DFT results

[r²SCAN+rVV10] Bi8Te3 in R-3m (remark: without scattering by electrons; metallic, and in good metals electrons carry most of the heat; the lattice part leaves out scattering by electrons, so may be too high): mean lattice thermal conductivity with one isotope of each element at 300 K by the Boltzmann equation in r2SCAN = 1.56 W/(m K)
[r²SCAN+rVV10] AgSb4Te7 in P-3m1 (remark: without scattering by electrons; metallic, and in good metals electrons carry most of the heat; the lattice part leaves out scattering by electrons, so may be too high): mean lattice thermal conductivity with one isotope of each element at 300 K by the Boltzmann equation in r2SCAN = 1.25 W/(m K), lattice thermal conductivity in its best direction at 300 K by the Boltzmann equation in r2SCAN = 1.66 W/(m K)
[DFT (r2SCAN)] NbMg2N3 in P2_1/c, temperature: 300: mean lattice thermal conductivity with one isotope of each element at 300 K by the Boltzmann equation in r2SCAN = 5.65 W/(m K), share of the heat-carrying phonons' scattering that is by four-phonon collisions at 300 K by the Boltzmann equation in r2SCAN = 8.1 %, free path beyond which half of the heat is carried at 300 K by the Boltzmann equation in r2SCAN = 49.8 nm
[r²SCAN+rVV10] monoclinic MnSb2S4 in C2/m (remark: without scattering by spins): mean lattice thermal conductivity with one isotope of each element at 300 K by the Boltzmann equation in r2SCAN = 1.97 W/(m K), lattice thermal conductivity in its best direction at 300 K by the Boltzmann equation in r2SCAN = 3.59 W/(m K)
[DFT (r2SCAN)] Ta6Ba3Si4O26 in P-62m, temperature: 300: mean lattice thermal conductivity with one isotope of each element at 300 K by the Boltzmann equation in r2SCAN = 3.50 W/(m K), share of the heat-carrying phonons' scattering that is by four-phonon collisions at 300 K by the Boltzmann equation in r2SCAN = 8.3 %, free path beyond which half of the heat is carried at 300 K by the Boltzmann equation in r2SCAN = 28.9 nm
[r²SCAN+rVV10] EuCd2I6 in R-3m (remark: without scattering by spins): mean lattice thermal conductivity with one isotope of each element at 300 K by the Boltzmann equation in r2SCAN = 0.80 W/(m K)
[r²SCAN+rVV10] In2Mg3Se6 in R-3m, temperature: 300: mean lattice thermal conductivity with one isotope of each element at 300 K by the Boltzmann equation in r2SCAN = 3.31 W/(m K), share of the heat-carrying phonons' scattering that is by four-phonon collisions at 300 K by the Boltzmann equation in r2SCAN = 13.0 %, free path beyond which half of the heat is carried at 300 K by the Boltzmann equation in r2SCAN = 29.0 nm
[r²SCAN+D4] Bi10Te3 in R-3m (remark: without scattering by electrons; metallic, and in good metals electrons carry most of the heat; the lattice part leaves out scattering by electrons, so may be too high): mean lattice thermal conductivity with one isotope of each element at 300 K by the Boltzmann equation in r2SCAN = 1.54 W/(m K)